Q: What does PW6B95-D3(BJ)//ωB97X-D3(BJ) give for the pre-reactive complex of the abstraction MoO2Br2 + SiCl3 → MoO2Br + SiBrCl3 in the gas phase (calculated as a doublet) (remark: not checked against measurements)?
A: The enthalpy at 298 K with respect to the infinitely separated reactants is -24.8 kJ/mol.

Task: estimate the PW6B95-D3(BJ)//ωB97X-D3(BJ) result for an intermediate in the gas-phase exchange of ligands between BBr3 and AlH3 to give BHBr2 and AlH2Br (2S+1 = 1, both reactant-side and product-side bonds present) (remark: not checked against measurements).
Answer: enthalpy at 298 K with respect to the infinitely separated reactants -116.8 kJ/mol

Q: What does PW6B95-D3(BJ)//ωB97X-D3(BJ) give for an intermediate complex in the gas-phase insertion reaction of SiH2Cl2 with SiH2 forming SiH3SiHCl2 (S = 0, old bonds retained and new bonds formed, not on the reaction path) (remark: not checked against measurements)?
A: The enthalpy at 298 K with respect to the infinitely separated reactants is -93.6 kJ/mol.

Q: What does ωB97M-V//ωB97X-D3(BJ) give for an intermediate of the gas-phase ligand exchange Ir(acac)(cod) + Si2H6 → IrH(cod) + CH3C(O)CHC(CH3)OSiH2SiH3 (singlet, whose only reacting bonds are the old Ir-O and the new Ir-H; acac: acetylacetonate, cod: 1,5-cyclooctadiene) (remark: not checked against measurements)?
A: The enthalpy at 298 K with respect to the infinitely separated reactants is -57.9 kJ/mol.

Task: estimate the PBE0-D3(BJ)//ωB97X-D3(BJ) result for the product complex for the gas-phase abstraction reaction RuCl4 + H → RuCl3 + HCl (calculated as a doublet) (remark: not checked against measurements; a ground state's spin is unsure; spin-contaminated).
Answer: enthalpy at 298 K with respect to the infinitely separated reactants -182.9 kJ/mol

Task: estimate the PW6B95-D3(BJ)//ωB97X-D3(BJ) result for an intermediate in the gas-phase exchange of ligands between MoO2Br2 and Al(CH3)2Cl to give MoO2BrCl and Al(CH3)2Br (2S+1 = 1, both reactant-side and product-side bonds present) (remark: not checked against measurements).
Answer: enthalpy at 298 K with respect to the infinitely separated reactants -46.3 kJ/mol

Task: estimate the ωB97M-V//ωB97X-D3(BJ) result for the reactant complex of the gas-phase ligand exchange MoH2Cp2 + BCl3 → MoHCp2Cl + BHCl2 (spin singlet) (remark: not checked against measurements).
Answer: enthalpy at 298 K with respect to the infinitely separated reactants -44.4 kJ/mol

Task: estimate the ωB97M-V//ωB97X-D3(BJ) result for the reactant complex (RC) for Al(CH3)3 + SiH3OH → Al(OSiH3)(CH3)2 + CH4 in the gas phase (singlet; second reactant: a molecular model of a lone silanol, in its smallest model; surface modeled: silica) (remark: not checked against measurements).
Answer: enthalpy at 298 K with respect to the infinitely separated reactants -66.7 kJ/mol

Q: What does PBE0-D3(BJ)//ωB97X-D3(BJ) give for an intermediate of the gas-phase protolysis Pt(CH3)3Cp + HCl → Pt(CH3)2CpCl + CH4 (singlet, whose only reacting bonds are the old Pt-C and the new H-C) (remark: not checked against measurements)?
A: The enthalpy at 298 K with respect to the infinitely separated reactants is 118.1 kJ/mol.

Task: estimate the PBE0-D3(BJ)//ωB97X-D3(BJ) (ωB97X-V for some structures) result for the reactant complex of the gas-phase abstraction Ru(chd)(CO)3 + OH → Ru(cyclo[CH2CHCHCHCHCH])(CO)3 + H2O (doublet; chd: 1,3-cyclohexadiene) (remark: not checked against measurements).
Answer: enthalpy at 298 K with respect to the infinitely separated reactants -104.0 kJ/mol

Q: What does ωB97M-V//ωB97X-D3(BJ) give for the reactant complex of the gas-phase abstraction Pt(MeCp)(CH3)3 + OH → Pt(cyclo[C(CH2)CHCHCHCH])(CH3)3 + H2O (calculated as a doublet) (remark: not checked against measurements)?
A: The enthalpy at 298 K with respect to the infinitely separated reactants is -17.2 kJ/mol.

Task: estimate the PW6B95-D3(BJ)//ωB97X-D3(BJ) result for the reactant complex (RC) of Al(CH3)3(g) + SiH(OSiH3)3(g) → Al(Si(OSiH3)3)(CH3)2(g) + CH4(g) (singlet; second reactant: a molecular model of a hydride; surface modeled: silica) (remark: not checked against measurements).
Answer: enthalpy at 298 K with respect to the infinitely separated reactants -60.8 kJ/mol

Task: estimate the ωB97M-V//ωB97X-D3(BJ) result for the reactant complex of the gas-phase reaction HfCp2Cl2 + C6H5OH → Hf(OC6H5)CpCl2 + CpH (singlet; second reactant: a molecular model of a phenolic hydroxyl; surface modeled: an oxidised carbon mask, or a resist) (remark: not checked against measurements).
Answer: enthalpy at 298 K with respect to the infinitely separated reactants -37.7 kJ/mol

Q: What does PBE0-D3(BJ)//ωB97X-D3(BJ) give for the reactant complex of the gas-phase reaction Si(CH3)3(N(CH3)2) + cyclo[OSiH2OSiH2] → Si(CH3)3(OSiH2OSiH2N(CH3)2) (singlet; second reactant: a molecular model of a siloxane ring of two Si; surface modeled: silica) (remark: not checked against measurements)?
A: The enthalpy at 298 K with respect to the infinitely separated reactants is -54.3 kJ/mol.

Q: What does r²SCAN-D4//ωB97X-D3(BJ) give for an intermediate of the gas-phase ligand exchange Ti(N(CH3)2)4 + AlH(CH3)2 → TiH(N(CH3)2)3 + Al(N(CH3)2)(CH3)2 (2S+1 = 1, both reactant-side and product-side bonds present) (remark: not checked against measurements)?
A: The enthalpy at 298 K with respect to the infinitely separated reactants is -131.6 kJ/mol.

Q: What does PBE0-D3(BJ)//ωB97X-D3(BJ) give for the product complex of the gas-phase protolysis Ru(EtCp)(dmpd) + CH3OH → Ru(CH3O)(EtCp) + Hdmpd (singlet; Hdmpd: 2,4-dimethyl-1,3-pentadiene, dmpd: 2,4-dimethylpentadienyl) (remark: not checked against measurements)?
A: The enthalpy at 298 K with respect to the infinitely separated reactants is 43.9 kJ/mol.

Q: What does PW6B95-D3(BJ)//ωB97X-D3(BJ) give for an intermediate of the gas-phase ligand exchange Rh(C2H4)2Cp + Al(CH3)3 → Rh(C2H4)2(CH3) + Al(CH3)2Cp (singlet, with both the old and the new bonds) (remark: not checked against measurements)?
A: The enthalpy at 298 K with respect to the infinitely separated reactants is 23.7 kJ/mol.

Task: estimate the PW6B95-D3(BJ)//ωB97X-D3(BJ) result for the pre-reactive complex of the abstraction ZrCl4 + CH3 → ZrCl3 + CH3Cl in the gas phase (calculated as a doublet) (remark: not checked against measurements).
Answer: enthalpy at 298 K with respect to the infinitely separated reactants -19.6 kJ/mol

Q: What does PW6B95-D3(BJ)//ωB97X-D3(BJ) give for the product complex for the gas-phase abstraction reaction MoBr4 + H → MoBr3 + HBr (spin quartet) (remark: not checked against measurements)?
A: The enthalpy at 298 K with respect to the infinitely separated reactants is -91.7 kJ/mol.

Task: estimate the PW6B95-D3(BJ)//ωB97X-D3(BJ) result for the reactant complex of the gas-phase ligand exchange Rh(acac)3 + BH3 → RhH(acac)2 + BH2OC(CH3)(CHC(CH3)(O)) (singlet; acac: acetylacetonate) (remark: not checked against measurements).
Answer: enthalpy at 298 K with respect to the infinitely separated reactants -69.8 kJ/mol

Task: estimate the PBE0-D3(BJ)//ωB97X-D3(BJ) result for an intermediate (INT) between the reactants MoO2I2 + BH3 and the addition product MoH(O)(BH2O)I2 in the gas phase (2S+1 = 1, both reactant-side and product-side bonds present) (remark: not checked against measurements).
Answer: enthalpy at 298 K with respect to the infinitely separated reactants -101.7 kJ/mol

Q: What does PBE0-D3(BJ)//ωB97X-D3(BJ) give for the reactant complex of the gas-phase abstraction MoH2Cp2 + O → MoHCp2 + OH (triplet spin state) (remark: not checked against measurements)?
A: The enthalpy at 298 K with respect to the infinitely separated reactants is -125.6 kJ/mol.

Q: What does ωB97M-V//ωB97X-D3(BJ) give for the product complex of the gas-phase protolysis Ru(EtCp)2 + HCl → Ru(EtCp)Cl + EtCpH (singlet; EtCpH: 1-ethylcyclopentadiene) (remark: not checked against measurements)?
A: The enthalpy at 298 K with respect to the infinitely separated reactants is 37.2 kJ/mol.

Q: What does PBE0-D3(BJ)//ωB97X-D3(BJ) give for an intermediate in the gas-phase exchange of ligands between RhCl(CO)2 and Al(CH3)3 to give Rh(CH3)(CO)2 and Al(CH3)2Cl (2S+1 = 1, both reactant-side and product-side bonds present) (remark: not checked against measurements)?
A: The enthalpy at 298 K with respect to the infinitely separated reactants is -167.7 kJ/mol.